Al3Sc, (332) surface, L12 structure, unreconstructed, vicinal to (111), lowest-energy edge termination in PBEsol at midway chemical potentials, whose least coordinated atom is Al with 7 neighbours, with 0.33 fewer Sc atoms per period than the crystal and its terraces would have
functional: r²SCAN+rVV10 on rescaled PBEsol geometries
remark: not checked against measurements
γ_surf (chemical potentials midway between the pure elements' limits): 1.64 J/m^2

gaseous NiCl⁺, triplet, cation of: nickel monochloride
functional: ωB97M-V//ωB97X-D3(BJ)
remark: the singlet is spin-contaminated, so the true gap is probably about twice this
electronic energy difference (singlet minus triplet): 0.55 eV

gas-phase reaction Pt(CH2CHCH2)2 → PtH(CH2CHCH2) + CH2CCH2
functional: RPBE//PBE0-D3(BJ)
remark: not checked against measurements
heat of reaction, ΔH, at 298 K: 210.3 kJ mol⁻¹

the reaction EtCpH* → (EtCp)* + H* on Ru/Si-terminated CsCl-type RuSi(110), EtCpH: 1-ethylcyclopentadiene
functional: rev-vdW-DF2
remark: this method missed its lab check
barrier height from the adsorbed reactant to the transition state: 0.88 eV
TS energy vs. gas-phase reactant: -0.57 eV

F_i in low-density a-InGaZnO4 (ρ = 4.75 g/cm³), site where it relaxes to a fluoride ion in charge state -1, F coordinated to two Zn atoms at 2.00 and 2.07 Å, EF at the CBM, relative to ½F2
functional: HSE06 (relaxed in HSE06)
remark: a learned potential made the glass; not checked against measurements; one site in one model
defect formation energy E^f[X^q] for q = -1: -3.35 eV

wurtzite ZnO with Li on 8.33% of the cation sites and In on 8.33% of the cation sites, stress-free, one quasi-random Zn40Li4In4O48 cell, single domain
functional: r²SCAN+rVV10
remark: not checked against measurements
elastic modulus C11: 188 GPa
elastic modulus C12: 118 GPa
elastic modulus C13: 100 GPa
elastic modulus C33: 168 GPa
elastic modulus C44: 35 GPa

amorphous InGaZnO_x (In/Ga/Zn molar ratio 1/3/2), Ga atom (bonded to 4 O and 1 H; to 5 O without the defect; 1.89 Å from the defect) at an O vacancy holding one H (charge -1; as H on metal; the missing O was bonded to 1 In and 2 Ga; nearest metals Ga at 1.8 Å, Ga at 2.0 Å, Ga at 2.8 Å, In at 3.0 Å and Zn at 3.3 Å)
functional: HSE06 on r²SCAN geometries
remark: such values missed their lab check; a learned potential made the glass; metals trap two of the electrons, and in HSE06 such forms are almost never as stable as charge +1; includes a lasting rearrangement of the glass
⁷¹Ga quadrupole coupling C_Q (eQV_zz/h): 43.5 MHz

α-Al2O3 (R-3c), Sn on Al's site, charge -1
functional: PBEsol (partly with r²SCAN force constants) + T-matrix
remark: not checked against measurements; the defect's scattering is probably a little low; a weak resonance can come from the cell's size
resonance frequency for phonon scattering: 3.3 THz

(101)-oriented α-cristobalite SiO2 with a single-silanol surface concentration of 4.9 × 10¹⁴ cm⁻², surface O atom (bonded to Si, and to W of the adsorbate; 0.1 Å above the adsorbate-free surface's top heavy atom) beside the adsorbed product of the step O-WF5* + H2O → O-WF4(OH)* + HF (earlier: WF6 binds at O-H and loses F as HF), adsorbed at a surface density of 0.61 × 10¹⁴ per cm²
functional: PBEsol ΔSCF on r²SCAN+rVV10 geometries
remark: its lab check passed, but had no case like this; the product may have lower forms
BE(O 1s) relative to E_vac of the surface prior to adsorption (single-line experimental calibration): 537.90 eV
EB(O 1s) − EB(substrate O 1s): -0.04 eV

pristine Ru(0001), surface Ru atom (bonded to H and 9 Ru; level with the adsorbate-free surface's top heavy atom; one of 2 alike) beside reacted HCOOH (split into CHO2 (on Ru) and H (on Ru)), adsorbed at a surface density of 0.99 × 10¹⁴ per cm²
functional: r²SCAN ΔSCF on r²SCAN+rVV10 geometries
remark: other products may be lower
Ru 3d5/2 XPS peak position on a Fermi-referenced binding-energy scale calibrated with one measured line: 279.60 eV
EB(Ru 3d5/2) − EB(substrate Ru 3d5/2): -0.39 eV
initial-state contribution to the Ru 3d5/2 core-level shift relative to the substrate peak: -0.30 eV
final-state contribution to the Ru 3d5/2 core-level shift relative to the substrate peak: -0.09 eV

TiN (Fm-3m), under a constant hydrostatic pressure of 8 GPa, in tension along [111], other stresses relaxed, stress and strain counted from the hydrostatic state
functional: r2SCAN
remark: past the first instability in r2SCAN
length of the most stretched Ti–N bond at 35% tensile strain: 2.312 Å
length of the most stretched Ti–N bond at 37.5% tensile strain: 2.332 Å
length of the most stretched Ti–N bond at 40% tensile strain: 2.352 Å
length of the most stretched Ti–N bond at 42.5% tensile strain: 2.371 Å
length of the most stretched Ti–N bond at 45% tensile strain: 2.390 Å
length of the most stretched Ti–N bond at 47.5% tensile strain: 2.405 Å

HfZrO4 (Pc), N on O's site, an ordered alloy, in its lowest form at each charge
functional: HSE06
remark: not checked against measurements
relaxation volume at charge +1, Fermi level at the top of the valence band: 4.9 Å3
relaxation volume in charge state +1 with the Fermi level at the conduction band minimum: 6.6 Å3
strain derivative of the defect formation energy, dE_f/dε, for biaxial tension in the (001) plane, q = +1, EF at the VBM: -53 meV/%
formation energy strain slope, uniaxial tension ∥ [100], q = +1, EF − E_VBM = 0: 17 meV/%